DFT results

Q: What does r2SCAN give for InTlRb$_{2}$O$_{4}$ (I$\bar{4}$, #82)?
A: The electronic contribution to the dielectric constant from r2SCAN is 3.88.

Q: What does PBEsol+DMFT at 600 K with a fixed double counting give for Ni$_{5}$Si$_{3}$ (P6$_{3}$/mcm, #193)?
A: The magnetic-ion character at the poorer band edge in DMFT, set to 0 if gapless or if a wide band determines the gap is 0.00 %.